Relaxed structures from a DFT study of Ge at the Σ13 (510)[001] symmetric tilt grain boundary in bcc Mo

They can include metastable forms and reference structures, such as a clean host or a free molecule. Learned potentials proposed many of the starting structures, and made any amorphous part.

A slab (1 Ge and 125 Mo atoms), relaxed in r2SCAN with the first 18 atoms held:
126
Lattice="4.7262 8.0329 0 -4.7262 8.0329 0 0 0 38.15" pbc="T T F"
Mo -0.001 0.581 16.855
Mo -1.576 8.614 16.855
Mo 1.574 8.614 16.855
Mo -0.001 3.778 17.191
Mo -1.576 11.811 17.191
Mo 1.574 11.811 17.191
Mo -3.152 6.834 18.464
Mo -0.001 6.834 18.464
Mo 3.15 6.834 18.464
Mo -3.152 9.975 18.459
Mo -0.001 9.975 18.459
Mo 3.15 9.975 18.459
Mo -0.001 3.777 19.731
Mo -1.576 11.81 19.731
Mo 1.574 11.81 19.731
Mo -0.001 0.579 20.065
Mo -1.576 8.612 20.065
Mo 1.574 8.612 20.065
Mo -1.569 4.23 6.495
Ge 1.574 4.269 6.455
Mo -0.009 12.263 6.495
Mo -1.608 7.433 7.12
Mo 1.574 7.38 7.106
Mo 0.03 15.466 7.12
Mo 1.574 10.559 7.513
Mo -0.049 2.494 7.589
Mo -1.53 10.527 7.589
Mo -3.152 5.565 8.086
Mo -0.025 5.61 8.136
Mo 3.173 5.61 8.136
Mo -3.152 8.615 8.738
Mo 0.012 8.634 8.74
Mo 3.136 8.633 8.74
Mo 1.574 3.695 9.341
Mo -1.58 3.688 9.4
Mo 0.002 11.721 9.4
Mo -1.58 6.794 10.059
Mo 1.574 6.785 10.064
Mo 0.002 14.826 10.059
Mo -0.005 1.847 10.63
Mo -1.573 9.88 10.63
Mo 1.574 9.873 10.614
Mo 0.002 4.947 11.222
Mo -1.581 12.98 11.221
Mo 1.574 12.98 11.224
Mo -3.152 8.034 11.879
Mo -0.002 8.029 11.868
Mo 3.15 8.028 11.868
Mo 1.574 3.095 12.44
Mo -1.576 3.087 12.46
Mo -0.002 11.12 12.46
Mo -1.575 6.177 13.137
Mo 1.574 6.178 13.144
Mo -0.003 14.21 13.136
Mo -0.001 1.224 13.724
Mo -1.577 9.257 13.724
Mo 1.574 9.262 13.72
Mo 0 4.347 14.278
Mo -1.578 12.38 14.278
Mo 1.574 12.383 14.283
Mo -3.152 7.412 15.017
Mo -0.002 7.411 15.006
Mo 3.15 7.411 15.006
Mo -3.152 10.5 15.475
Mo -0.001 10.496 15.479
Mo 3.15 10.496 15.479
Mo -1.576 5.631 16.263
Mo 1.574 5.632 16.273
Mo -0.002 13.664 16.263
Mo -1.576 5.63 20.656
Mo 1.574 5.629 20.658
Mo -0.002 13.663 20.656
Mo -3.152 10.496 21.437
Mo -0.001 10.497 21.438
Mo 3.149 10.497 21.437
Mo -3.152 7.408 21.909
Mo -0.002 7.409 21.91
Mo 3.149 7.409 21.91
Mo -0.002 4.345 22.64
Mo -1.577 12.378 22.64
Mo 1.573 12.378 22.64
Mo -0.002 1.223 23.199
Mo -1.577 9.256 23.199
Mo 1.573 9.256 23.199
Mo -1.578 6.18 23.797
Mo 1.573 6.18 23.797
Mo -0.002 14.213 23.797
Mo -1.578 3.092 24.465
Mo 1.573 3.092 24.465
Mo -0.002 11.125 24.465
Mo -3.153 8.024 25.034
Mo -0.002 8.024 25.034
Mo 3.148 8.024 25.034
Mo -0.003 4.942 25.68
Mo -1.578 12.975 25.68
Mo 1.573 12.975 25.68
Mo -0.003 1.849 26.3
Mo -1.578 9.882 26.3
Mo 1.573 9.882 26.3
Mo -1.578 6.791 26.915
Mo 1.573 6.791 26.915
Mo -0.003 14.824 26.915
Mo -1.578 3.694 27.545
Mo 1.572 3.694 27.545
Mo -0.003 11.727 27.545
Mo -3.154 8.643 28.105
Mo -0.003 8.643 28.105
Mo 3.148 8.643 28.105
Mo -3.154 5.538 28.745
Mo -0.003 5.538 28.745
Mo 3.148 5.538 28.745
Mo -0.003 2.448 29.432
Mo -1.579 10.481 29.432
Mo 1.572 10.481 29.432
Mo -1.579 7.425 30.032
Mo 1.572 7.425 30.032
Mo -0.003 15.458 30.032
Mo -1.579 4.381 30.626
Mo 1.572 4.381 30.626
Mo -0.003 12.414 30.626
Mo -3.153 9.239 31.053
Mo -0.004 9.237 31.053
Mo 3.147 9.24 31.053
Mo -3.154 6.075 31.65
Mo -0.003 6.076 31.65
Mo 3.147 6.075 31.65

A slab (1 Ge and 126 Mo atoms), relaxed in r2SCAN with the first 18 atoms held:
127
Lattice="4.7262 8.0329 0 -4.7262 8.0329 0 0 0 38.15" pbc="T T F"
Mo -0.001 0.581 16.855
Mo -1.576 8.614 16.855
Mo 1.574 8.614 16.855
Mo -0.001 3.778 17.191
Mo -1.576 11.811 17.191
Mo 1.574 11.811 17.191
Mo -3.152 6.834 18.464
Mo -0.001 6.834 18.464
Mo 3.15 6.834 18.464
Mo -3.152 9.975 18.459
Mo -0.001 9.975 18.459
Mo 3.15 9.975 18.459
Mo -0.001 3.777 19.731
Mo -1.576 11.81 19.731
Mo 1.574 11.81 19.731
Mo -0.001 0.579 20.065
Mo -1.576 8.612 20.065
Mo 1.574 8.612 20.065
Mo -1.575 4.22 6.506
Mo 1.576 4.221 6.506
Mo 0.001 12.254 6.506
Mo -1.574 7.399 7.108
Mo 1.576 7.395 7.108
Mo -0.001 15.431 7.108
Mo 0 2.529 7.527
Mo -1.575 10.562 7.527
Mo 1.576 10.562 7.527
Mo -3.15 5.58 8.119
Mo 0 5.58 8.119
Mo 3.151 5.58 8.119
Mo -3.15 8.635 8.734
Mo 0 8.635 8.734
Mo 3.151 8.635 8.734
Mo -1.575 3.692 9.407
Mo 1.576 3.692 9.407
Mo 0.001 11.725 9.407
Mo -1.575 6.796 10.054
Mo 1.576 6.796 10.054
Mo 0 14.829 10.054
Mo 0 1.841 10.616
Mo -1.575 9.874 10.616
Mo 1.576 9.874 10.616
Mo 0 4.948 11.226
Mo -1.575 12.981 11.226
Mo 1.575 12.981 11.226
Mo -3.151 8.03 11.87
Mo 0 8.029 11.87
Mo 3.151 8.03 11.87
Mo -1.575 3.088 12.464
Mo 1.575 3.088 12.464
Mo 0 11.121 12.464
Mo -1.576 6.181 13.14
Mo 1.575 6.181 13.14
Mo 0 14.214 13.14
Mo 0 1.228 13.719
Mo -1.576 9.261 13.719
Mo 1.575 9.261 13.719
Mo 0 4.35 14.28
Mo -1.576 12.383 14.28
Mo 1.575 12.383 14.28
Mo -3.151 7.412 15.007
Mo -0.001 7.412 15.007
Mo 3.15 7.412 15.007
Mo -3.151 10.496 15.479
Mo -0.001 10.496 15.478
Mo 3.15 10.496 15.478
Mo -1.576 5.632 16.269
Mo 1.575 5.632 16.269
Mo -0.001 13.665 16.269
Mo -1.576 5.631 20.657
Mo 1.574 5.631 20.657
Mo 0 13.664 20.657
Mo -3.151 10.501 21.436
Mo -0.001 10.501 21.436
Mo 3.15 10.5 21.439
Mo -3.151 7.414 21.91
Mo 0 7.414 21.91
Mo 3.15 7.413 21.909
Mo 0 4.353 22.64
Mo -1.575 12.386 22.64
Mo 1.576 12.386 22.64
Mo 0.001 1.231 23.196
Mo -1.575 9.264 23.2
Mo 1.575 9.264 23.196
Mo -1.575 6.189 23.795
Mo 1.575 6.19 23.796
Mo 0.001 14.223 23.797
Mo -1.575 3.104 24.467
Mo 1.576 3.102 24.461
Mo 0 11.134 24.461
Mo -3.151 8.036 25.038
Mo 0.001 8.036 25.038
Mo 3.151 8.034 25.032
Mo 0.002 4.957 25.68
Mo -1.575 12.986 25.68
Mo 1.575 12.99 25.68
Mo 0 1.861 26.293
Mo -1.575 9.89 26.304
Mo 1.577 9.894 26.293
Mo -1.574 6.803 26.917
Mo 1.578 6.808 26.919
Mo -0.001 14.841 26.919
Mo -1.574 3.714 27.547
Mo 1.576 3.71 27.536
Mo 0.002 11.743 27.535
Mo -3.154 8.662 28.119
Mo 0.006 8.662 28.119
Mo 3.152 8.665 28.103
Mo 3.152 5.549 28.739
Mo -3.164 5.553 28.756
Mo 0.016 5.553 28.756
Mo -0.01 2.472 29.415
Mo -1.574 10.495 29.431
Mo 1.588 10.505 29.415
Mo -1.574 7.428 30.001
Mo 1.58 7.435 30.039
Mo -0.002 15.468 30.04
Mo -1.574 4.411 30.636
Mo 1.595 4.357 30.605
Mo -0.016 12.39 30.605
Mo 3.152 9.337 31.038
Mo 0.016 9.25 31.109
Mo -3.163 9.25 31.109
Mo 3.152 6.045 31.645
Mo -3.172 6.114 31.69
Mo 0.024 6.114 31.69
Ge -1.574 7.934 32.696
